First-principles data

r²SCAN+rVV10 shifted to the HSE06 gap predicts that As1 F6 N1 O2 (space group C2/m) has a refractive index n (λ → ∞) of 1.50, a clamped-ion dielectric permittivity ε(∞) of 2.26, a refractive index n (λ = 589 nm) of 1.51, a birefringence in the long-wavelength limit of 0.270, a double refraction for 589 nm light of 0.283 and an Abbe value of 65.
r²SCAN+rVV10 gives lithium scandium iodide (Li3ScI6) (space group C2) a main component Vzz of the EFG tensor at Sc of -0.45 ×10²¹ V/m², an EFG asymmetry parameter η at the Sc site of 0.34, a magnitude of CQ(Sc) of 2.39 MHz and a maximum scandium nuclear quadrupole resonance (NQR) frequency of 0.505 MHz.
r2SCAN predicts that palladium platinum boride (PdPt8B5) (space group C2/m) has an average Bader volume per Pd atom of 15.9 Å^3, an average Bader volume per Pt atom of 16.7 Å^3 and an average Bader volume per B atom of 6.1 Å^3.
r2SCAN gives LaY3Mg2 (space group P4/mmm) a color coordinate L* of 81, a redness (a*) of -1, a CIELAB b* of -2 and a chroma C* of 2.
r2SCAN predicts that titanium tungsten boride (TiWB) (space group Cmcm) has an elastic tensor component C44 of 112 GPa, an elastic tensor component C55 of 148 GPa and an elastic tensor component C66 of 120 GPa.
r²SCAN+rVV10 predicts that C13H22O2 (space group P21) has an average Bader volume per C atom of 8.2 Å^3, an average Bader volume per H atom of 6.3 Å^3 and an average Bader volume per O atom of 15.6 Å^3.
r²SCAN+U shifted to the HSE06 gap gives NaLi2CrF6 (space group R3) a refractive index n (λ → ∞) of 1.44, a clamped-ion dielectric permittivity ε(∞) of 2.08, a refractive index n (λ = 589 nm) of 1.45, a birefringence in the long-wavelength limit of 0.002, a double refraction for 589 nm light of 0.002 and an Abbe value of 78.
r2SCAN gives Nb2Ni9Ga (space group P4/mmm) an unscreened Drude ħω_p of 2.21 eV, a minimum principal-axis bare plasma energy ħω_p,min of 1.71 eV, a lowest plasmon frequency of 16.16 eV, a solar-weighted absorptance of an optically thick sample of 37 %, a visible light transmittance of a 10 nm film of 12 % and a width of the photon-energy range with hyperbolic dispersion of 0.00 eV.